First-principles data

DFT (r2SCAN) gives HfTaC (Pnma) a density of 13.77 g/cm³, an E_hull (compound itself excluded from the hull) of 74 meV/atom, a cohesive energy Ec of 7.99 eV atom⁻¹ and a N(EF) of 0.46 per eV per atom. DFT (r2SCAN) predicts that Ca3Cu2O5 (Immm) has a density of 4.49 g/cm³, an E_hull (compound itself excluded from the hull) of 4 meV/atom and a cohesive energy Ec of 5.08 eV atom⁻¹. r2SCAN+rVV10 predicts that ScInTe3 (Cmc21) has a density of 5.46 g/cm³, an E_hull (compound itself excluded from the hull) of 18 meV/atom and a cohesive energy Ec of 3.79 eV atom⁻¹. r2SCAN+rVV10 gives Nd6MgS8 (Fm-3m) a density of 5.16 g/cm³, an E_hull (compound itself excluded from the hull) of 17 meV/atom and a N(EF) of 0.22 per eV per atom. r2SCAN+rVV10 predicts that AgMgGaTe3 (Cm) has a density of 5.17 g/cm³, an E_hull (compound itself excluded from the hull) of 31 meV/atom and a cohesive energy Ec of 3.10 eV atom⁻¹. r2SCAN+rVV10 gives YCd4 (I4/m) a density of 7.93 g/cm³, an E_hull (compound itself excluded from the hull) of 70 meV/atom, a cohesive energy Ec of 2.14 eV atom⁻¹ and a N(EF) of 0.30 per eV per atom. r2SCAN+rVV10 predicts that BiInTe (P3m1) has a density of 6.91 g/cm³, an E_hull (compound itself excluded from the hull) of 37 meV/atom, a cohesive energy Ec of 2.83 eV atom⁻¹ and a N(EF) of 0.05 per eV per atom. r2SCAN+rVV10 gives MgHgCd2Te4 (I-42m) a density of 5.81 g/cm³, an E_hull (compound itself excluded from the hull) of 7 meV/atom and a cohesive energy Ec of 2.45 eV atom⁻¹. OFR2 gives TaMnCo4 (F-43m) a density of 10.94 g/cm³ and a N(EF) of 0.90 per eV per atom. DFT (r2SCAN) gives Mg2SnSiN4 (I-42m) a density of 4.33 g/cm³, an E_hull (compound itself excluded from the hull) of 74 meV/atom and a cohesive energy Ec of 4.67 eV atom⁻¹. DFT (r2SCAN) gives Ti3CAs (Cmcm) a density of 5.60 g/cm³, an E_hull (compound itself excluded from the hull) of -44 meV/atom, a cohesive energy Ec of 5.93 eV atom⁻¹ and a N(EF) of 0.47 per eV per atom. DFT (r2SCAN) gives Mg3Ga3Al (Imm2) a density of 3.94 g/cm³, an E_hull (compound itself excluded from the hull) of 63 meV/atom, a cohesive energy Ec of 2.55 eV atom⁻¹ and a N(EF) of 0.32 per eV per atom. DFT (r2SCAN) predicts that MnFe2Ga3 (P4/mmm) has a density of 7.85 g/cm³, an E_hull (compound itself excluded from the hull) of 31 meV/atom, a cohesive energy Ec of 3.64 eV atom⁻¹ and a N(EF) of 0.41 per eV per atom. DFT (r2SCAN) predicts that MgMnTe2 (I-42d) has a density of 4.25 g/cm³, an E_hull (compound itself excluded from the hull) of 14 meV/atom and a cohesive energy Ec of 3.19 eV atom⁻¹. DFT (r2SCAN) predicts that NaAuTe (P63/mmc) has a density of 7.24 g/cm³, an E_hull (compound itself excluded from the hull) of 15 meV/atom, a cohesive energy Ec of 2.86 eV atom⁻¹ and a N(EF) of 0.03 per eV per atom. r2SCAN+rVV10 predicts that La4Ge2I3 (P-3m1) has a density of 5.64 g/cm³, an E_hull (compound itself excluded from the hull) of 10 meV/atom, a cohesive energy Ec of 4.67 eV atom⁻¹ and a N(EF) of 0.35 per eV per atom. r2SCAN+rVV10 gives Mg(SH)I (P63mc) a density of 3.37 g/cm³, an E_hull (compound itself excluded from the hull) of 20 meV/atom and a cohesive energy Ec of 3.11 eV atom⁻¹. r2SCAN+rVV10 predicts that Cs2BeO2 (P21/c) has a density of 4.80 g/cm³, an E_hull (compound itself excluded from the hull) of -14 meV/atom and a cohesive energy Ec of 4.25 eV atom⁻¹. r2SCAN+U predicts that Cs2NiO2 (I4/mmm) has a density of 4.50 g/cm³ and an E_hull (compound itself excluded from the hull) of -33 meV/atom. In the lab, ZnGa2Te4 (I-4) shows a density of 5.67 g/cm³ (defect chalcopyrite, structure type marked uncertain). DFT (r2SCAN) predicts that defect chalcopyrite ZnGa2Te4 (I-4) has a density of 5.51 g/cm³, an E_hull (compound itself excluded from the hull) of -16 meV/atom and a cohesive energy Ec of 2.79 eV atom⁻¹. DFT (r2SCAN) predicts that NiZnAl4 (P4/mmm) has a density of 4.01 g/cm³, an E_hull (compound itself excluded from the hull) of 9 meV/atom, a cohesive energy Ec of 3.68 eV atom⁻¹ and a N(EF) of 0.29 per eV per atom. In experiments on BeTe (F-43m), the density is 5.09 g/cm³ and the cohesive energy is 661 kJ/mol (heats of formation). DFT (r2SCAN) gives wurtzite BeTe a density of 5.01 g/cm³ and a cohesive energy Ec of 3.49 eV atom⁻¹. r2SCAN+rVV10 predicts that Ca5Al2Bi6 (Pbam) has a density of 6.32 g/cm³, an E_hull (compound itself excluded from the hull) of -6 meV/atom, a cohesive energy Ec of 3.36 eV atom⁻¹ and a N(EF) of 0.18 per eV per atom. DFT (r2SCAN) predicts that Nd2Ru3Pd (R-3m) has a density of 10.33 g/cm³, an E_hull (compound itself excluded from the hull) of 34 meV/atom and a N(EF) of 0.49 per eV per atom. DFT (r2SCAN) predicts that Y2Pt3Cu (P63/mmc) has a density of 12.66 g/cm³, an E_hull (compound itself excluded from the hull) of 24 meV/atom, a cohesive energy Ec of 5.90 eV atom⁻¹ and a N(EF) of 0.39 per eV per atom. DFT (r2SCAN) predicts that Ca2BeN2 (I4/mmm) has a density of 2.70 g/cm³, an E_hull (compound itself excluded from the hull) of -38 meV/atom and a cohesive energy Ec of 4.66 eV atom⁻¹. r2SCAN+rVV10 predicts that KInTe2 (I4/mcm) has a density of 4.98 g/cm³, an E_hull (compound itself excluded from the hull) of -91 meV/atom and a cohesive energy Ec of 3.01 eV atom⁻¹. r2SCAN+rVV10 predicts that InSiTe3 (P-31m) has a density of 5.58 g/cm³, an E_hull (compound itself excluded from the hull) of -40 meV/atom and a cohesive energy Ec of 3.29 eV atom⁻¹. DFT (r2SCAN) predicts that Ti8ON7 (Fm-3m) has a density of 5.41 g/cm³, an E_hull (compound itself excluded from the hull) of 2 meV/atom, a cohesive energy Ec of 6.66 eV atom⁻¹ and a N(EF) of 0.39 per eV per atom. r2SCAN+rVV10 gives GaAlSb2 (P-4m2) a density of 4.90 g/cm³, an E_hull (compound itself excluded from the hull) of 4 meV/atom and a cohesive energy Ec of 3.31 eV atom⁻¹. DFT (r2SCAN) predicts that HfZr2O (C2/c) has a density of 8.84 g/cm³, an E_hull (compound itself excluded from the hull) of 6 meV/atom, a cohesive energy Ec of 6.64 eV atom⁻¹ and a N(EF) of 0.30 per eV per atom. DFT (r2SCAN) gives CaNi5Si2 (I4/mmm) a density of 6.54 g/cm³, an E_hull (compound itself excluded from the hull) of 228 meV/atom, a cohesive energy Ec of 4.59 eV atom⁻¹ and a N(EF) of 0.31 per eV per atom.